{"compound": "YRhZn4", "space_group": "F-43m", "method": "r2SCAN", "theoretical band gap [eV]": 0.40}